Calculated properties

Task: estimate the MS2 result for SrHf7 (No. 25) (remark: doubtful: it includes the strain energy of another functional's geometry).
Answer: ΔEf 0.29 eV/atom

Task: estimate the PBE+U result for LiSnVF6 (No. 149).
Answer: volume per atom 14.2 Å³/atom